| Crystal | Case | Theory | Remark | O K-edge absorption cross section at the 1st of 3 peaks [Mb] | σ_peak (O K-edge, 2nd of 3 peaks) [Mb] | O K-edge absorption cross section at the 3rd of 3 peaks [Mb] |
|---|---|---|---|---|---|---|
| InGaZnO4 in a low-density amorphous state at 4.75 g/cm³ | O atom (neighbours Ga at 1.87 Å (which has 4 O), In at 2.09 Å (5 O), In at 2.21 Å (5 O), In at 2.54 Å (4 O); 2.4 Å from the defect) at an O vacancy (charge 0; the missing O was bonded to 2 In and 1 Ga; nearest metals Ga at 1.9 Å, In at 1.9 Å, In at 2.4 Å, Zn at 3.3 Å and Zn at 3.4 Å), broadening = 1 eV, energy calibrated to expt. ZnO peak | r²SCAN with a full core hole | not checked against measurements; a learned potential made the glass; the structure isn't a minimum in HSE06 | 1.04 | 0.71 | 0.52 |